DFT results

Crystal; Space group; System; Method; Result
NaCu4P3; R-3m, rhombohedral; -; DFT-LDA; DOS within ~0.2 eV of E_F 0.429 states/eV per atom
dhcp palladium; -; +1.6% [11-20] uniaxial strain; vdW-DF-cx; "DOS within ~0.2 eV of E_F 2.159 states/eV per atom; mean Fermi speed 2.366 10⁵ m/s; elastic strain energy 1.298 meV per atom; uniaxial stress σ (positive in tension) 1.630 GPa"
ordered Hf0.5Zr1.5Ag; P4mm, tetragonal; -; hybrid DFT (HSE06); "DOS within ~0.2 eV of E_F 0.372 states/eV per atom; VRH shear modulus G 49.88 GPa; E_VRH 129.6 GPa; c11 178.7 GPa; c12 55.68 GPa; c13 88.91 GPa"
Fe4Al3; I4/mmm, tetragonal; +4.5% [001] uniaxial strain, lateral dimensions fixed; hybrid DFT (HSE06); "DOS within ~0.2 eV of E_F 0.257 states/eV per atom; spin polarization near the Fermi level -21.96 %; largest local spin magnetic moment μ_spin 3.053 Bohr magnetons; elastic strain energy 12.69 meV per atom; uniaxial stress σ (positive in tension) 6.332 GPa"
ZrVNb2N4; P3m1, trigonal; -; rVV10; DOS within ~0.2 eV of E_F 0.301 states/eV per atom
CrB-type YGe; Cmcm; +1.6% biaxial strain in the (001) plane; DFT-LDA; "DOS within ~0.2 eV of E_F 0.475 states/eV per atom; mean Fermi speed 4.692 10⁵ m/s; elastic strain energy 5.931 meV per atom; mean in-plane normal stress in the tension-positive convention 2.970 GPa"
RbCsO6; Cmmm; -; HSE03; DOS within ~0.2 eV of E_F 0.985 states/eV per atom
TaRuNiCu; Pmmm; -0.8% biaxial strain in the (001) plane; LAK; "DOS within ~0.2 eV of E_F 0.207 states/eV per atom; mean Fermi speed 4.024 10⁵ m/s"
Y2PdGa; Amm2, orthorhombic; -; SCAN; "DOS within ~0.2 eV of E_F 0.774 states/eV per atom; mean Fermi speed 3.053 10⁵ m/s"
SrZrCo2; P4/mmm, tetragonal; -; DFT (r2SCAN); "DOS within ~0.2 eV of E_F 0.706 states/eV per atom; mean Fermi speed 3.918 10⁵ m/s; spin polarization near the Fermi level -8.87 %; largest local spin magnetic moment μ_spin 1.314 Bohr magnetons"
NbWSSe3; P3m1, trigonal; under 8 GPa; DFT-LDA; DOS within ~0.2 eV of E_F 0.460 states/eV per atom
NbPdS2; P-6m2, hexagonal; -; AM05; "DOS within ~0.2 eV of E_F 0.500 states/eV per atom; mean Fermi speed 3.506 10⁵ m/s"
L12 TiIr3; -; biaxial ε_∥ = -2%, (111) plane; hybrid DFT (HSE06); "DOS within ~0.2 eV of E_F 0.472 states/eV per atom; mean Fermi speed 5.949 10⁵ m/s; elastic strain energy 29.91 meV per atom; mean in-plane normal stress in the tension-positive convention -17.86 GPa"
V5Ga; Cmmm; -; DFT (r2SCAN); DOS within ~0.2 eV of E_F 0.952 states/eV per atom
Pb3SiGe4; Amm2, orthorhombic; using the Sn3SiGe4 cell parameters; DFT (r2SCAN); DOS within ~0.2 eV of E_F 0.112 states/eV per atom
Cu5Ge; R32; +2.4% biaxial strain in the (0001) plane, other dimensions held; hybrid DFT (HSE06); "DOS within ~0.2 eV of E_F 0.252 states/eV per atom; elastic strain energy 12.61 meV per atom; mean in-plane normal stress in the tension-positive convention 6.107 GPa"